Relaxed structures from a DFT study of Si on Ga's site at the Ga core of the perfect 60° dislocation in GaAs (F-43m)

They can include metastable forms and reference structures, such as a clean host or a free molecule. Learned potentials proposed many of the starting structures, and made any amorphous part.

The defect in the dipole's cell (As288Ga287Si, charge +1), relaxed in r2SCAN:
576
Lattice="18.9511 -19.7375 -0.8986 22.6495 19.7375 0.508 0 0 16.0337" pbc="T T T"
As 24.841 -0.431 -0.212
As 23.019 -3.708 0.016
Ga 18.339 -2.88 0
Ga 25.323 -2.871 0.019
Ga 23.184 -6.172 0.143
As 16.104 -3.754 0.087
As 20.652 -16.86 0.209
Ga 23.034 -16.026 0.206
As 23.194 -13.559 0.236
As 25.609 -10.277 0.232
Ga 20.934 -9.451 0.223
As 20.878 -6.99 0.164
As 27.956 -6.925 0.209
Ga 16.272 -6.194 0.224
As 30.322 -3.446 0.197
Ga 16.153 -16.021 0.264
As 16.285 -13.572 0.324
Ga 25.559 -12.769 0.252
Ga 18.591 -12.734 0.265
As 18.629 -10.281 0.267
Ga 27.954 -9.447 0.273
Ga 30.296 -6.01 0.276
Ga 14.076 -9.476 0.385
As 14.015 -7.056 0.39
Ga 11.647 -3.019 0.417
As 11.14 -0.645 0.382
As 11.79 -10.283 0.511
Ga 32.834 -2.766 0.516
Ga 9.476 -6.369 0.62
As 7.163 -7.05 0.724
As 9.472 -3.987 0.744
As 40.427 -0.437 0.662
Ga 35.96 0.475 0.705
As 33.518 -0.29 0.775
As 36.485 2.886 0.824
Ga 5.169 -2.858 0.876
Ga 1.202 0.443 1.047
Ga 32.146 3.985 0.973
Ga 34.457 7.053 0.954
As 5.705 -0.442 1.073
Ga 8.133 0.327 1.066
As 8.825 2.739 1.138
As 32.144 6.366 1.063
As 29.91 3.143 1.152
Ga 27.559 7.078 1.237
Ga 29.815 10.281 1.162
Ga 11.359 3.445 1.266
As 11.317 5.997 1.251
Ga 13.652 6.918 1.327
As 13.657 9.441 1.276
As 27.524 9.496 1.256
Ga 16 10.269 1.348
Ga 25.331 13.588 1.339
Ga 25.442 3.748 1.412
As 18.404 6.154 1.408
As 25.313 6.191 1.353
Ga 20.709 6.984 1.404
As 20.668 9.446 1.376
Ga 22.972 10.283 1.351
As 23.026 12.739 1.38
As 16.061 12.761 1.353
Ga 18.422 13.555 1.397
As 25.501 16.039 1.419
As 14.45 -0.546 1.546
As 16.254 2.833 1.463
As 23.211 2.861 1.506
Ga 18.554 3.688 1.493
As 18.619 16.021 1.458
Ga 20.997 16.864 1.466
Ga 16.678 0.385 1.67
Ga 23.622 0.423 1.74
As 21.368 -0.441 1.754
As 28.331 -0.356 1.806
As 19.522 -3.718 2.027
Ga 21.796 -2.882 1.99
Ga 30.307 0.942 2.009
As 26.605 -3.654 2.069
Ga 14.935 -2.93 2.073
Ga 28.95 -2.786 2.137
Ga 19.552 -16.018 2.222
Ga 22.048 -12.733 2.241
As 22.098 -10.267 2.229
Ga 24.428 -9.454 2.226
As 17.422 -7.016 2.228
As 24.392 -6.976 2.163
Ga 19.701 -6.173 2.16
Ga 26.718 -6.139 2.189
As 17.213 -16.879 2.258
As 19.717 -13.561 2.262
Ga 15.184 -12.734 2.344
As 29.118 -10.324 2.296
Ga 17.486 -9.462 2.276
As 31.473 -6.895 2.311
As 15.199 -10.3 2.374
Ga 12.873 -6.264 2.412
As 12.752 -3.852 2.401
Ga 10.643 -9.518 2.538
Ga 33.849 -6.134 2.452
As 34.01 -3.642 2.506
As 10.616 -7.121 2.597
Ga 36.453 -2.866 2.568
As 36.983 -0.434 2.691
Ga 39.371 0.427 2.679
Si 32.605 0.777 2.732
Ga 6.074 -6.208 2.753
Ga 8.462 -3.096 2.79
As 6.158 -3.777 2.854
Ga 35.496 3.779 2.853
As 35.533 6.202 2.939
As 2.269 -0.416 3.046
As 33.171 3.065 2.96
As 9.049 -0.729 3.092
Ga 4.65 0.435 3.076
As 5.209 2.861 3.107
Ga 7.658 3.616 3.137
Ga 30.995 7.121 3.086
As 30.968 9.519 3.145
Ga 28.748 3.92 3.18
As 7.763 6.108 3.162
As 28.717 6.322 3.228
Ga 10.142 6.883 3.235
As 12.67 2.701 3.308
As 24.112 9.458 3.348
Ga 12.487 10.309 3.26
Ga 26.393 10.307 3.277
As 26.425 12.742 3.327
Ga 13.149 0.231 3.427
As 26.595 2.915 3.424
Ga 14.989 3.633 3.424
As 14.879 6.12 3.356
As 21.881 6.162 3.413
Ga 17.205 6.966 3.399
Ga 24.158 7.01 3.362
As 17.178 9.446 3.362
Ga 19.507 10.264 3.381
As 19.57 12.73 3.398
Ga 21.9 13.564 3.394
Ga 24.432 16.889 3.44
As 19.766 2.858 3.522
Ga 22.038 3.706 3.494
As 22.095 16.022 3.46
As 17.902 -0.447 3.722
Ga 20.16 0.411 3.716
Ga 27.056 0.507 3.743
As 24.837 -0.432 3.783
As 23.017 -3.708 4.024
Ga 18.338 -2.881 4.008
Ga 25.321 -2.871 4.03
As 16.102 -3.756 4.095
As 20.653 -16.86 4.219
Ga 23.034 -16.026 4.215
As 23.194 -13.56 4.245
As 25.609 -10.278 4.24
Ga 20.933 -9.451 4.231
As 20.877 -6.991 4.172
As 27.954 -6.926 4.218
Ga 16.27 -6.195 4.232
Ga 23.183 -6.172 4.152
As 30.32 -3.45 4.208
Ga 16.143 -16.024 4.274
As 16.282 -13.575 4.335
Ga 25.558 -12.77 4.261
Ga 18.589 -12.736 4.273
As 18.628 -10.283 4.275
Ga 27.954 -9.448 4.281
Ga 30.294 -6.012 4.286
Ga 14.072 -9.481 4.393
As 14.014 -7.06 4.398
Ga 11.646 -3.019 4.426
As 11.139 -0.645 4.391
As 11.787 -10.291 4.517
Ga 32.832 -2.75 4.476
Ga 9.476 -6.369 4.629
As 7.163 -7.05 4.733
As 40.43 -0.438 4.675
As 33.453 -0.282 4.673
Ga 35.925 0.471 4.686
As 9.472 -3.987 4.753
As 36.472 2.88 4.849
Ga 5.17 -2.858 4.885
Ga 32.12 3.955 5.035
Ga 34.45 7.043 4.969
As 5.708 -0.443 5.081
Ga 8.137 0.327 5.075
Ga 1.205 0.443 5.058
As 8.826 2.739 5.147
As 29.894 3.09 5.148
As 32.138 6.344 5.055
Ga 29.815 10.282 5.172
Ga 11.36 3.446 5.274
As 11.317 5.998 5.26
Ga 13.652 6.918 5.337
Ga 27.558 7.081 5.252
As 13.657 9.442 5.286
As 27.523 9.499 5.266
Ga 25.331 13.588 5.348
Ga 25.44 3.747 5.425
As 18.405 6.154 5.417
As 25.312 6.19 5.362
Ga 20.709 6.984 5.413
As 20.668 9.446 5.385
Ga 16 10.27 5.358
Ga 22.972 10.283 5.36
As 23.026 12.739 5.389
As 16.061 12.763 5.362
Ga 18.422 13.555 5.405
As 25.502 16.039 5.428
As 16.254 2.833 5.472
As 23.209 2.86 5.514
Ga 18.554 3.687 5.501
As 18.618 16.022 5.467
Ga 20.996 16.863 5.474
As 14.448 -0.546 5.554
Ga 16.676 0.384 5.677
Ga 23.623 0.423 5.743
As 21.368 -0.44 5.76
As 28.263 -0.366 5.804
As 19.522 -3.717 6.035
Ga 21.796 -2.882 5.998
As 26.601 -3.662 6.078
Ga 14.934 -2.931 6.081
Ga 28.941 -2.781 6.148
Ga 30.241 0.902 6.12
Ga 19.546 -16.02 6.229
Ga 22.045 -12.734 6.249
As 22.096 -10.269 6.238
Ga 24.426 -9.457 6.235
As 17.424 -7.013 6.236
As 24.389 -6.98 6.172
Ga 19.702 -6.171 6.169
Ga 26.714 -6.143 6.199
As 17.205 -16.881 6.266
As 19.714 -13.563 6.27
As 29.119 -10.321 6.304
Ga 17.489 -9.457 6.285
As 31.473 -6.889 6.32
Ga 15.19 -12.723 6.355
As 15.203 -10.291 6.383
Ga 12.873 -6.265 6.42
As 12.751 -3.853 6.409
Ga 10.642 -9.521 6.545
Ga 33.844 -6.108 6.452
As 33.996 -3.607 6.497
As 10.615 -7.124 6.605
Ga 36.441 -2.859 6.572
As 36.947 -0.427 6.686
Ga 39.346 0.427 6.678
Ga 6.074 -6.208 6.762
Ga 8.461 -3.097 6.8
Ga 32.549 0.756 6.802
As 6.158 -3.778 6.863
Ga 35.475 3.802 6.875
As 33.183 3.093 6.993
As 35.546 6.219 6.952
As 9.051 -0.73 7.102
As 2.271 -0.417 7.056
Ga 4.653 0.434 7.085
As 5.21 2.861 7.116
Ga 7.658 3.617 7.146
Ga 30.999 7.108 7.09
As 30.969 9.509 7.148
Ga 28.754 3.903 7.177
As 7.763 6.109 7.171
As 28.72 6.308 7.232
Ga 10.142 6.885 7.243
As 12.671 2.702 7.317
Ga 12.487 10.313 7.269
Ga 26.393 10.307 7.288
As 26.425 12.742 7.337
Ga 13.148 0.231 7.436
As 26.593 2.912 7.434
Ga 14.99 3.634 7.433
As 14.88 6.121 7.364
As 21.882 6.162 7.422
Ga 17.205 6.967 7.408
Ga 24.158 7.01 7.371
As 17.178 9.447 7.371
As 24.112 9.458 7.357
Ga 19.507 10.265 7.389
As 19.569 12.732 7.407
Ga 21.899 13.565 7.403
Ga 24.432 16.888 7.449
As 19.766 2.859 7.531
Ga 22.038 3.706 7.503
As 22.094 16.023 7.469
As 17.902 -0.447 7.729
Ga 20.161 0.412 7.723
As 24.816 -0.437 7.797
Ga 27.03 0.497 7.752
As 23.015 -3.711 8.033
Ga 18.338 -2.88 8.017
Ga 25.318 -2.874 8.038
As 16.103 -3.754 8.103
As 20.648 -16.861 8.225
Ga 23.031 -16.027 8.223
As 25.609 -10.278 8.249
Ga 20.932 -9.453 8.24
As 20.876 -6.993 8.181
As 27.956 -6.925 8.227
Ga 16.271 -6.193 8.24
Ga 23.181 -6.175 8.161
As 30.331 -3.439 8.215
Ga 16.133 -16.03 8.284
As 16.282 -13.578 8.343
As 23.193 -13.56 8.252
Ga 25.558 -12.77 8.269
Ga 18.587 -12.738 8.282
As 18.627 -10.284 8.283
Ga 27.954 -9.446 8.29
Ga 30.295 -5.999 8.294
Ga 14.073 -9.476 8.403
As 14.015 -7.056 8.407
Ga 11.646 -3.02 8.434
As 11.139 -0.645 8.404
As 11.789 -10.285 8.527
Ga 32.862 -2.739 8.511
Ga 9.476 -6.37 8.637
As 7.164 -7.053 8.739
As 40.413 -0.434 8.676
As 33.502 -0.319 8.742
Ga 35.912 0.452 8.712
As 9.472 -3.989 8.761
Ga 5.17 -2.859 8.894
As 36.469 2.871 8.853
Ga 32.136 3.977 9.028
Ga 34.448 7.049 8.978
As 5.711 -0.443 9.091
Ga 8.139 0.328 9.085
Ga 1.194 0.443 9.062
As 32.135 6.362 9.074
As 8.827 2.741 9.155
As 29.905 3.105 9.156
Ga 29.817 10.277 9.176
Ga 11.361 3.446 9.283
As 11.318 5.999 9.268
Ga 13.652 6.92 9.345
Ga 27.563 7.074 9.257
As 13.657 9.444 9.294
As 27.525 9.493 9.273
Ga 25.441 3.747 9.432
As 18.405 6.155 9.426
As 25.314 6.19 9.37
Ga 20.71 6.985 9.422
As 20.668 9.447 9.394
Ga 15.997 10.28 9.362
Ga 22.972 10.283 9.369
As 23.025 12.739 9.398
As 16.055 12.775 9.365
Ga 18.418 13.562 9.412
Ga 25.331 13.588 9.358
As 25.501 16.04 9.438
As 16.255 2.834 9.481
As 23.21 2.861 9.523
Ga 18.555 3.688 9.511
As 18.61 16.028 9.472
Ga 20.989 16.866 9.481
As 14.449 -0.545 9.562
Ga 16.679 0.385 9.686
As 21.362 -0.442 9.772
As 28.27 -0.359 9.801
Ga 23.614 0.422 9.757
As 19.521 -3.717 10.043
Ga 21.795 -2.882 10.006
As 26.602 -3.66 10.085
Ga 14.936 -2.929 10.089
Ga 28.941 -2.774 10.146
Ga 30.263 0.902 10.089
Ga 19.545 -16.02 10.238
As 22.096 -10.269 10.246
Ga 24.426 -9.456 10.243
As 17.424 -7.013 10.245
As 24.389 -6.98 10.18
Ga 19.701 -6.171 10.177
Ga 26.715 -6.142 10.206
As 17.206 -16.882 10.274
As 19.715 -13.563 10.278
Ga 22.046 -12.734 10.258
As 29.119 -10.322 10.312
Ga 17.489 -9.457 10.293
As 31.473 -6.889 10.327
Ga 15.189 -12.723 10.361
As 15.204 -10.292 10.391
Ga 12.873 -6.263 10.429
As 12.752 -3.851 10.417
Ga 33.847 -6.118 10.471
As 34.006 -3.63 10.524
Ga 10.642 -9.517 10.554
As 10.616 -7.121 10.614
Ga 36.443 -2.86 10.586
As 36.962 -0.429 10.705
Ga 39.349 0.425 10.694
Ga 6.076 -6.211 10.769
Ga 8.462 -3.097 10.808
Ga 32.566 0.736 10.804
As 6.159 -3.78 10.872
Ga 35.471 3.797 10.875
As 33.18 3.086 10.991
As 35.546 6.216 10.958
As 9.05 -0.73 11.111
As 2.264 -0.415 11.06
Ga 4.648 0.434 11.091
As 5.208 2.861 11.123
Ga 30.997 7.121 11.102
Ga 7.657 3.617 11.154
Ga 28.758 3.904 11.177
As 7.763 6.109 11.179
As 28.722 6.31 11.243
As 30.968 9.52 11.161
As 12.671 2.702 11.326
Ga 10.142 6.885 11.252
Ga 12.486 10.315 11.277
Ga 26.395 10.305 11.294
As 26.426 12.74 11.344
Ga 13.15 0.231 11.445
As 26.598 2.915 11.441
Ga 14.99 3.635 11.441
As 14.88 6.122 11.372
As 21.884 6.162 11.431
Ga 17.204 6.972 11.415
Ga 24.161 7.01 11.379
As 17.175 9.454 11.378
As 24.113 9.458 11.365
Ga 19.505 10.268 11.397
As 19.566 12.736 11.414
Ga 21.897 13.567 11.411
As 19.768 2.859 11.541
Ga 22.039 3.706 11.512
As 22.09 16.026 11.476
Ga 24.428 16.89 11.456
As 17.903 -0.446 11.74
Ga 20.162 0.412 11.736
Ga 27.037 0.501 11.748
As 24.822 -0.435 11.804
As 23.016 -3.71 12.041
Ga 18.339 -2.88 12.026
Ga 25.319 -2.872 12.044
As 16.104 -3.754 12.112
As 20.651 -16.861 12.233
Ga 23.032 -16.027 12.231
Ga 20.933 -9.452 12.248
As 20.877 -6.992 12.189
As 27.957 -6.924 12.234
Ga 16.272 -6.193 12.249
Ga 23.182 -6.174 12.168
As 30.331 -3.439 12.219
Ga 16.135 -16.029 12.29
As 16.283 -13.577 12.349
As 23.194 -13.56 12.261
Ga 25.558 -12.769 12.278
Ga 18.589 -12.737 12.29
As 18.628 -10.283 12.292
As 25.609 -10.278 12.257
Ga 27.954 -9.446 12.298
Ga 30.296 -5.999 12.3
Ga 14.074 -9.476 12.41
As 14.015 -7.056 12.415
Ga 11.648 -3.019 12.443
As 11.14 -0.644 12.41
As 11.789 -10.284 12.535
Ga 32.859 -2.738 12.522
Ga 9.476 -6.369 12.646
As 40.42 -0.435 12.689
Ga 35.908 0.454 12.721
As 7.164 -7.051 12.751
As 9.473 -3.987 12.77
As 33.493 -0.315 12.777
Ga 5.169 -2.859 12.901
As 36.47 2.872 12.857
Ga 32.143 3.978 13.019
Ga 34.45 7.051 12.981
As 5.705 -0.443 13.097
Ga 8.134 0.327 13.092
Ga 1.197 0.443 13.073
As 32.137 6.363 13.081
As 8.825 2.74 13.163
As 29.912 3.106 13.16
Ga 29.816 10.28 13.189
Ga 11.36 3.446 13.291
As 11.317 5.998 13.277
Ga 27.564 7.075 13.265
As 13.657 9.444 13.301
As 27.525 9.494 13.283
Ga 25.444 3.746 13.438
As 18.404 6.156 13.432
As 25.316 6.19 13.381
Ga 13.652 6.92 13.353
Ga 20.709 6.986 13.429
As 20.667 9.447 13.401
Ga 15.998 10.277 13.376
Ga 22.972 10.284 13.376
As 23.025 12.74 13.404
As 16.057 12.771 13.383
Ga 18.419 13.56 13.423
Ga 25.331 13.588 13.364
As 25.5 16.039 13.444
As 16.255 2.834 13.489
As 23.213 2.861 13.533
Ga 18.555 3.689 13.518
As 18.612 16.026 13.485
Ga 20.991 16.866 13.492
As 14.45 -0.545 13.571
Ga 16.678 0.386 13.695
As 21.372 -0.439 13.783
As 28.273 -0.361 13.806
Ga 23.628 0.423 13.768
Ga 21.797 -2.881 14.015
As 19.523 -3.716 14.052
As 26.602 -3.66 14.093
Ga 14.936 -2.93 14.098
Ga 28.942 -2.776 14.148
Ga 30.257 0.907 14.1
Ga 19.55 -16.02 14.246
As 24.39 -6.979 14.189
Ga 19.703 -6.17 14.185
Ga 26.715 -6.142 14.213
As 17.21 -16.881 14.28
As 19.716 -13.562 14.287
Ga 22.047 -12.734 14.266
As 22.097 -10.269 14.255
As 29.119 -10.322 14.321
Ga 17.49 -9.456 14.3
Ga 24.427 -9.456 14.251
As 17.425 -7.012 14.253
As 31.474 -6.889 14.335
Ga 15.192 -12.722 14.367
As 15.205 -10.29 14.399
Ga 12.873 -6.264 14.438
As 12.753 -3.852 14.426
Ga 33.846 -6.115 14.486
As 34.001 -3.615 14.542
Ga 10.642 -9.519 14.562
As 10.616 -7.122 14.623
Ga 36.446 -2.861 14.599
As 36.961 -0.429 14.713
Ga 39.355 0.427 14.704
Ga 6.075 -6.207 14.778
Ga 8.462 -3.095 14.816
Ga 32.558 0.755 14.823
As 6.158 -3.776 14.88
Ga 35.479 3.804 14.875
As 33.187 3.097 14.99
As 35.548 6.221 14.963
As 9.048 -0.728 15.119
As 2.268 -0.416 15.07
Ga 4.649 0.434 15.1
As 5.209 2.861 15.131
Ga 31.001 7.115 15.11
Ga 7.657 3.616 15.162
Ga 28.758 3.902 15.172
As 7.763 6.109 15.187
As 30.969 9.515 15.171
As 12.67 2.701 15.334
As 28.724 6.308 15.254
Ga 10.142 6.885 15.26
Ga 12.487 10.313 15.285
Ga 26.393 10.307 15.302
Ga 14.989 3.634 15.449
As 14.879 6.121 15.38
As 21.882 6.162 15.438
Ga 17.205 6.967 15.423
Ga 24.159 7.011 15.386
As 17.178 9.446 15.386
As 24.112 9.459 15.372
Ga 19.507 10.265 15.405
As 19.569 12.732 15.423
As 26.426 12.742 15.352
Ga 21.899 13.565 15.419
Ga 13.15 0.231 15.453
As 19.767 2.859 15.548
As 26.601 2.911 15.452
Ga 22.038 3.707 15.52
As 22.094 16.023 15.484
Ga 24.431 16.889 15.464
As 17.903 -0.446 15.748
Ga 20.161 0.412 15.743
Ga 27.062 0.501 15.766
